Simulation summary

Cr1 Fe3 Mn2 O24 P6 (P1) | hybrid DFT (HSE06) | Young's modulus in HSE06: 140 GPa | shear modulus: 53.2 GPa | bulk modulus in HSE06: 128 GPa
Fe13Ga3 (Amm2) | DFT (r2SCAN) | bulk modulus: 155 GPa